Simulation summary

B replacing one Si atom in the outermost atomic layer of the Si-terminated (112) surface of tetragonal WSi₂, B relaxes off the site by RPBE on rescaled rev-vdW-DF2 geometries (remark: the same calculation in rev-vdW-DF2 missed its lab check on pure metals) -> formation energy of substitutional B at the Si site relative to BH₃(g) − 3/2 H₂(g) and Si(s) -0.20 eV, energy change on moving the impurity to this site from an equivalent site 4.4 Å below the surface -1.04 eV
single Sn-for-Ni substitution 1.7 Å under the mixed Ni–Si termination of NiSi(111), axes b < a < c, Sn relaxes off the site by BEEF-vdW on rescaled rev-vdW-DF2 geometries (remark: the same calculation in rev-vdW-DF2 missed its lab check on pure metals; metastable, as the impurity lies over 1 eV lower away from the site) -> substitution energy (Sn taken from solid α-Sn, Ni returned to ferromagnetic solid Ni) 2.72 eV
substitutional Cu on the Si site 2.3 Å below the Mo/Si-terminated (110) surface of tetragonal MoSi₂ by r2SCAN+rVV10 on rescaled rev-vdW-DF2 geometries (remark: the same calculation in rev-vdW-DF2 missed its lab check on pure metals) -> formation energy of substitutional Cu on the Si site (referenced to the elemental solids) 1.85 eV
germanium replacing one aluminum atom in the outermost layer of the (110) surface of NiAl terminated by aluminum and nickel by BEEF-vdW on rescaled rev-vdW-DF2 geometries (remark: the same calculation in rev-vdW-DF2 missed its lab check on pure metals) -> formation energy of substitutional Ge on the Al site (referenced to the elemental solids) 0.23 eV, energy change on moving the impurity to this site from an equivalent site 4.2 Å below the surface -0.90 eV
W substituting for one Mo atom in the first layer of the Mo(110) surface by r2SCAN+rVV10 on rescaled rev-vdW-DF2 geometries (remark: the same calculation in rev-vdW-DF2 missed its lab check on pure metals) -> formation energy of substitutional W on the Mo site (referenced to the elemental solids) 0.20 eV, energy change on moving the impurity to this site from an equivalent site 4.4 Å below the surface 0.19 eV
single F dopant replacing a host atom 4.3 Å under the Rh(111) surface by RPBE on rescaled rev-vdW-DF2 geometries (remark: the same calculation in rev-vdW-DF2 missed its lab check on pure metals) -> substitution energy of F for Rh (F referenced to gas-phase HF minus ½ H₂, Rh to solid Rh) 4.03 eV
single Ge dopant replacing a host atom 5.4 Å under the Cu(100) surface by RPBE on rescaled rev-vdW-DF2 geometries (remark: the same calculation in rev-vdW-DF2 missed its lab check on pure metals) -> formation energy of substitutional Ge on the Cu site (referenced to the elemental solids) 0.00 eV
S_Mo in Mo₃Si(110) (Si-terminated, site depth 0.6 Å), S relaxes off the site by BEEF-vdW on rescaled rev-vdW-DF2 geometries (remark: the same calculation in rev-vdW-DF2 missed its lab check on pure metals; metastable, as the impurity lies lower away from the site) -> S-for-Mo substitutional energy with μ(S) = E(H₂S, gas) − E(H₂, gas) and μ(Mo) = E(solid Mo) per atom 1.05 eV, energy change on moving the impurity to this site from an equivalent site 4.1 Å below the surface -0.84 eV